First-principles data

Formula & Space group & Method & Result \\
\hline
NbCeGe$_3$ & P6$_3$/mmc & r²SCAN & minimum Ge–Ge interatomic distance 2.52 Å; shortest Nb–Ge distance 2.65 Å; shortest Ce–Ge distance 3.19 Å \\
Pb$_3$Pt$_3$GdCe$_2$ & Amm2 & r²SCAN & shortest Pt–Pb distance 2.86 Å; shortest Gd–Pt distance 3.11 Å; shortest Ce–Pt distance 3.13 Å \\
GaPdU & P$\bar{6}$2m & r²SCAN & shortest Pd–Ga distance 2.66 Å; shortest U–Pd distance 2.95 Å \\
BaNiPtGe2 & I-4m2 & r²SCAN & shortest Ni–Ge distance 2.43 Å; shortest Pt–Ge distance 2.43 Å; shortest Ba–Ge distance 3.51 Å \\
AmAlSrO$_4$ & I4mm & r²SCAN & shortest Al–O distance 1.87 Å; shortest Am–O distance 2.37 Å; shortest Sr–O distance 2.43 Å \\
FeBON & Pmc2$_1$ & r²SCAN & shortest B–O distance 1.49 Å; shortest B–N distance 1.56 Å; shortest Fe–N distance 1.99 Å \\
CaRuSn2 & Cmcm & r²SCAN & shortest Ru–Sn distance 2.73 Å; shortest Ca–Ru distance 3.02 Å \\
HfPt$_2$Ge & Cmcm & r²SCAN & shortest Pt–Ge distance 2.49 Å; shortest Hf–Ge distance 2.83 Å \\